Computed values

Q: What does PET-OMat-S+D3(BJ) (machine-learned potential) give for Be2SbI (P3m1)?
A: The arithmetic mean of the Voigt and Reuss shear moduli is 19.59 GPa, the Young's modulus (Voigt–Reuss–Hill average) is 48.16 GPa, the C$_{11}$ is 89.94 GPa, the C$_{12}$ is 45.72 GPa, the C$_{13}$ is 3.23 GPa and the C$_{33}$ is 33.76 GPa.

Q: What does MACE-MPA-0 (machine-learned potential) give for Fe$_6$CoNi$_5$ (P4/mmm, #123)?
A: The arithmetic mean of the Voigt and Reuss shear moduli is 75.58 GPa, the Young's modulus (Voigt–Reuss–Hill average) is 197.2 GPa, the C$_{11}$ is 210.6 GPa, the C$_{12}$ is 147.1 GPa, the C$_{13}$ is 133.3 GPa and the C$_{33}$ is 273.4 GPa.

Task: estimate the PET-OMat-S (machine-learned potential) result for FeCoB$_2$ (P2$_1$/m, #11).
Answer: arithmetic mean of the Voigt and Reuss shear moduli 144.3 GPa and Young's modulus (Voigt–Reuss–Hill average) 369.3 GPa

Task: estimate the PET-OMat-S (machine-learned potential) result for RuMoN$_2$ (P3m1, #156).
Answer: arithmetic mean of the Voigt and Reuss shear moduli 21.41 GPa, Young's modulus (Voigt–Reuss–Hill average) 62.41 GPa, C$_{11}$ 249.1 GPa, C$_{12}$ 230.4 GPa, C$_{13}$ 219.3 GPa and C$_{33}$ 432.6 GPa

Q: What does PET-OMat-S (machine-learned potential) give for ordered Ge$_{0.5}$Si$_2$Sn$_{0.5}$C$_2$ (P3m1, #156)?
A: The arithmetic mean of the Voigt and Reuss shear moduli is 83.83 GPa, the Young's modulus (Voigt–Reuss–Hill average) is 209.9 GPa, the C$_{11}$ is 242.7 GPa, the C$_{12}$ is 61.06 GPa, the C$_{13}$ is 91.43 GPa and the C$_{33}$ is 315.1 GPa.

Task: estimate the EAM (force field) result for AgPt$_3$ (Pm$\bar{3}$m, #221) (using the CuPt$_3$ cell parameters).
Answer: arithmetic mean of the Voigt and Reuss shear moduli 90.73 GPa, Young's modulus (Voigt–Reuss–Hill average) 250.6 GPa, C$_{11}$ 427.3 GPa, C$_{12}$ 314.1 GPa and C$_{44}$ 124.5 GPa

Task: estimate the DFT (LDA) result for ordered InP$_{0.5}$As$_{0.5}$ (P3m1, #156).
Answer: arithmetic mean of the Voigt and Reuss shear moduli 30.16 GPa, Young's modulus (Voigt–Reuss–Hill average) 78.29 GPa, C$_{11}$ 108.8 GPa, C$_{12}$ 48.02 GPa, C$_{13}$ 35.55 GPa and C$_{33}$ 125.6 GPa

In experiments on unstrained AlN (P63mc), the shear modulus is 131 GPa, the Young's modulus is 308 GPa (ceramic, 298 K, dense), the C12 is 149 GPa and the C13 is 99 GPa. In experiments on unstrained AlN (wurtzite, P63mc), the C11 is 411 GPa (single crystal, Brillouin scattering) and the C33 is 395 GPa.
Q: What does PET-OMAD-S (machine-learned potential) give for wurtzite aluminum nitride (using the GaN cell parameters)?
A: The arithmetic mean of the Voigt and Reuss shear moduli is 112.6 GPa, the Young's modulus (Voigt–Reuss–Hill average) is 266.6 GPa, the C$_{11}$ is 311.2 GPa, the C$_{12}$ is 78.91 GPa, the C$_{13}$ is 48.04 GPa and the C$_{33}$ is 294.0 GPa.

Measurements on CsCl (Pm-3m) find a shear modulus of 10.1 GPa (298 K, Hill average of single-crystal elastic constants, ultrasonic). Measurements on CsCl (cubic, Pm-3m) find a Young's modulus of 25 GPa (polycrystal, 293 K).
Task: estimate the DFT-PBEsol result for rock-salt cesium chloride (Fm$\bar{3}$m, #225).
Answer: arithmetic mean of the Voigt and Reuss shear moduli 6.74 GPa, Young's modulus (Voigt–Reuss–Hill average) 17.60 GPa, C$_{11}$ 35.13 GPa, C$_{12}$ 5.10 GPa and C$_{44}$ 3.68 GPa

Task: estimate the DFT-r2SCAN result for GaAlO$_3$ (R32, #155).
Answer: arithmetic mean of the Voigt and Reuss shear moduli 129.2 GPa, Young's modulus (Voigt–Reuss–Hill average) 329.9 GPa, C$_{11}$ 451.7 GPa, C$_{12}$ 179.4 GPa and C$_{13}$ 131.1 GPa

Experimentally, ZrO2 (Fm-3m) has a Young's modulus of 200 GPa (cubic, ceramic, 293 K), a C11 of 410 GPa (cubic, single crystal), a C12 of 110 GPa (cubic, single crystal, Y2O3-stabilised, 4-20 wt% Y2O3), a C44 of 60 GPa (cubic, single crystal, Y2O3-stabilised, 4-20 wt% Y2O3) and a Poisson's ratio of 0.31 (cubic, 298 K). Experimentally, ZrO2 (monoclinic, P21/c) has a shear modulus of 97 GPa (polycrystal, extrapolated to zero porosity).
Task: estimate the rigid-ion Morse (force field) result for cubic zirconia.
Answer: arithmetic mean of the Voigt and Reuss shear moduli 161.8 GPa, Young's modulus (Voigt–Reuss–Hill average) 412.1 GPa, C$_{11}$ 673.0 GPa, C$_{12}$ 118.1 GPa, C$_{44}$ 111.0 GPa and VRH Poisson's ratio 0.273

Q: What does SevenNet-0 (machine-learned potential) give for SrPbTi$_2$O$_6$ (Pmm2, #25) (remark: doubtful: it relaxed to a cell whose proportions differ from the given one's by over 8%)?
A: The arithmetic mean of the Voigt and Reuss shear moduli is 37.81 GPa and the Young's modulus (Voigt–Reuss–Hill average) is 92.31 GPa.

Task: estimate the DFT (LDA) result for InAlO$_3$ (R3c, #161).
Answer: arithmetic mean of the Voigt and Reuss shear moduli 108.0 GPa, Young's modulus (Voigt–Reuss–Hill average) 271.3 GPa, C$_{11}$ 394.4 GPa, C$_{12}$ 160.0 GPa and C$_{13}$ 91.95 GPa

Q: What does rev-vdW-DF2 give for α-germanium monosulfide?
A: The arithmetic mean of the Voigt and Reuss shear moduli is 23.29 GPa, the Young's modulus (Voigt–Reuss–Hill average) is 56.14 GPa and the VRH Poisson's ratio is 0.206.

Task: estimate the SevenNet-l3i5 (machine-learned potential) result for CdSnO$_3$ (cadmium metastannate) (R32, #155).
Answer: arithmetic mean of the Voigt and Reuss shear moduli 42.59 GPa, Young's modulus (Voigt–Reuss–Hill average) 115.9 GPa, C$_{11}$ 213.8 GPa, C$_{12}$ 134.6 GPa, C$_{13}$ 91.83 GPa and C$_{33}$ 192.8 GPa

Q: What does PET-OMAD-S (machine-learned potential) give for rock-salt lanthanum arsenide (Fm$\bar{3}$m, #225)?
A: The arithmetic mean of the Voigt and Reuss shear moduli is 18.14 GPa, the Young's modulus (Voigt–Reuss–Hill average) is 50.37 GPa, the C$_{11}$ is 156.9 GPa, the C$_{12}$ is 34.10 GPa and the C$_{44}$ is 5.39 GPa.